{"compound": "triclinic Br2PdSe", "space_group": "P-1, #2", "method": "r2SCAN+rVV10", "mh* at 17° from [11−1] [m₀]": 0.53, "mh* at 13° from [011] [m₀]": 3.5, "mh* at 23° from [1−11] [m₀]": 5.7}
{"compound": "monoclinic GdS2", "space_group": "P2_1/c, #14", "method": "r2SCAN meta-GGA", "effective mass of holes in the c direction [m₀]": 0.22, "effective hole mass parallel to b [m₀]": 0.40, "hole effective mass along the a axis [m₀]": 8.7}
{"compound": "triclinic C13H10N2O6S", "space_group": "P-1, #2", "method": "r2SCAN+rVV10", "mh* at 15° from [1−10] [m₀]": 26, "hole band mass in a direction inclined at 17° to [001] [m₀]": 36}
{"compound": "Mn2Si(P2O7)2", "space_group": "C2/c", "method": "r2SCAN+U", "effective hole mass parallel to b [m₀]": 7.8, "hole effective mass along the a axis [m₀]": 19}
{"compound": "triclinic RbS2Sb", "space_group": "P-1, #2", "method": "r2SCAN+rVV10", "hole effective mass at 16° from the c* axis [m₀]": 2.6, "hole effective mass at 24° from the b axis [m₀]": 7.1, "valence-band hole effective mass at an angle of 6° to a [m₀]": 11}
{"compound": "rhombohedral Ho3Na3S8Te", "space_group": "R-3m, #166", "method": "r2SCAN meta-GGA", "valence-band hole effective mass within the ab plane [m₀]": 0.76, "effective mass of holes in the c direction [m₀]": 4.2}
{"compound": "triclinic Cl8H2Pu", "space_group": "P-1, #2", "method": "r2SCAN+rVV10", "hole effective mass at 4° from the normal to the bc plane [m₀]": 2.6, "hole effective mass at 4° from the b axis [m₀]": 4.8, "hole effective mass at 2° from the c* axis [m₀]": 26}
{"compound": "tetragonal Cl10Cs4Pb3", "space_group": "I4/mmm, #139", "method": "r2SCAN+rVV10", "valence-band hole effective mass within the ab plane [m₀]": 0.24}
{"compound": "monoclinic BaCsCuF6", "space_group": "C2/m, #12", "method": "r2SCAN meta-GGA", "hole band mass in a direction inclined at 2° to [001] [m₀]": 12}
{"compound": "monoclinic GeNb2O6", "space_group": "Cc, #9", "method": "r2SCAN meta-GGA", "hole effective mass at 40° from the normal to the bc plane [m₀]": 0.92, "hole band mass in a direction inclined at 40° to [001] [m₀]": 3.7, "effective hole mass parallel to b [m₀]": 8.6}
{"compound": "monoclinic C4H10Cl2FeN2", "space_group": "C2/c, #15", "method": "r2SCAN+rVV10", "effective mass of holes in the c direction [m₀]": 4.6}
{"compound": "monoclinic Cl2Co5O12Te4", "space_group": "C2/c, #15", "method": "r2SCAN+U+rVV10", "effective hole mass parallel to b [m₀]": 4.9, "hole effective mass at 10° from the c* axis [m₀]": 21}